DFT results

| Crystal | Symmetry | Case | Functional | Remark | Result | lab value |
|---|---|---|---|---|---|---|
| monoclinic Hf2ZrVSe8 | P2/m, No. 10 | Nb_Hf center (site 1 of 2), 1 in 4 | r²SCAN+D3(BJ) | - | density of states within about 0.4 eV of the Fermi energy 0.208 states/eV per atom; spin polarization P close to the Fermi level 72.31 %; total spin magnetic moment of the cell 3.003 μB; largest on-site spin moment 1.741 μB | - |
| tetragonal RuIr2NiAl4 | P4mm, No. 99 | Ag_Ir center (14-fold site), 1 in 8 | DFT (r2SCAN) | - | density of states within about 0.4 eV of the Fermi energy 0.287 states/eV per atom | - |
| Y10Ga3Bi3 | P-62m | - | hybrid DFT (HSE06) | - | density of states within about 0.4 eV of the Fermi energy 0.485 states/eV per atom | - |
| orthorhombic Fe14CoNi | Cmmm, No. 65 | V_Fe⁰ center (site 2 of 6), 32-atom cell | DFT (r2SCAN) | - | density of states within about 0.4 eV of the Fermi energy 0.600 states/eV per atom; spin polarization P close to the Fermi level -55.21 %; total spin magnetic moment of the cell 77.92 μB; largest on-site spin moment 2.941 μB | - |
| Sc6SiS5 | C2/m | Ge substituting for Si, 1 in 4 | r²SCAN+SOC | - | density of states within about 0.4 eV of the Fermi energy 0.431 states/eV per atom | - |
| trigonal La3Co2In4 | P3, No. 143 | Hg_In center (next to 3 In and 6 La), 1 in 12 | DFT (r2SCAN) | doubtful: a reported test of magnetic order or of stability may not show what is said of it | density of states within about 0.4 eV of the Fermi energy 0.765 states/eV per atom | - |
| tetragonal Y2Rh3GaGe4 | P-4m2, No. 115 | In_Ga center, 1 in 4 | DFT (PBEsol) | - | density of states within about 0.4 eV of the Fermi energy 0.468 states/eV per atom | - |
| rhombohedral TiNb2Mo4Al | R-3m, No. 166 | Al_Mo⁰ center (14-fold site), 32-atom cell | MS1 | - | density of states within about 0.4 eV of the Fermi energy 0.950 states/eV per atom | - |
| triclinic Ag5In4 | P-1, No. 2 | V_In⁰ center (next to 9 Ag and 3 In), 36-atom cell | hybrid DFT (HSE06) | - | density of states within about 0.4 eV of the Fermi energy 0.290 states/eV per atom | - |
| NbMoSe4 | - | V_Mo⁰ center in a sheet, 36-atom cell | r²SCAN+D3(BJ)-ATM | - | density of states within about 0.4 eV of the Fermi energy 0.495 states/eV per atom | - |
| Cu2Sb-type MnAlGe | P4/nmm | - | optPBE-vdW | - | density of states within about 0.4 eV of the Fermi energy 0.543 states/eV per atom; spin polarization P close to the Fermi level -41.02 %; largest on-site spin moment 1.740 μB | ordered moment = 1.7 μB (Cu2Sb type, for Mn, M(I) site) |
| trigonal Au3CuSn4 | P-3m1, No. 164 | In_Sn center (site 1 of 4), 1 in 24 | SG4 | - | density of states within about 0.4 eV of the Fermi energy 0.355 states/eV per atom | - |
| tetragonal FeCo3Ga2 | P4/mmm, No. 123 | Mn_Fe center, 1 in 4 | DFT (r2SCAN) | doubtful: the cells may be in different spin or electronic states, so their differences needn't come from the stated change | density of states within about 0.4 eV of the Fermi energy 0.348 states/eV per atom; spin polarization P close to the Fermi level 8.37 %; total spin magnetic moment of the cell 19.81 μB | - |
| tetragonal Ti4NbC4 | I4/m, No. 87 | B_C center, 1 in 16 | DFT (PBEsol) | - | density of states within about 0.4 eV of the Fermi energy 0.381 states/eV per atom | - |
| monoclinic GdLuNi4Al10 | C2/m, No. 12 | - | DFT (PBEsol) | - | density of states within about 0.4 eV of the Fermi energy 0.380 states/eV per atom; spin polarization P close to the Fermi level -11.52 %; largest on-site spin moment 6.790 μB; ΔH_mix relative to LuNi2Al5 (Immm) and GdNi2Al5 (Immm) 0.127 meV atom⁻¹ | - |
| tetragonal HfTi5N6 | P4/mmm, No. 123 | - | DFT (r2SCAN) | - | density of states within about 0.4 eV of the Fermi energy 0.406 states/eV per atom | - |